Simulation summary

crystal	symmetry	functional	real part of the dielectric constant at a wavelength of 633 nm	imaginary part of the relative permittivity at 633 nm
Sc2ON	C2/c, no. 15	r2SCAN	-4.7	1.2
ThPa2O6	P-3m1	r2SCAN	1.3	1.7
CaPt4Ge2	P42/mnm, no. 136	r2SCAN	-2.8	23
La8Au2Ga	C2/m, no. 12	r2SCAN	-11	24
YScCSe	P-6m2	r2SCAN	13	8.6
Ba2PdCuAl4	Amm2, no. 38	r2SCAN	-0.86	11
HfRuPtCu	Pmmm, no. 47	r2SCAN	15	28
CaIr2B2	Fddd	r2SCAN	7.4	12
MoSi2-type Au2Al	I4/mmm	r2SCAN	-7.3	20
V2NiGa	P4/mmm, no. 123	r2SCAN	1.7	25
IrGa2	Pnma, no. 62	r2SCAN	14	14
Sr3Pd2As4	C2/m, no. 12	r2SCAN	10	14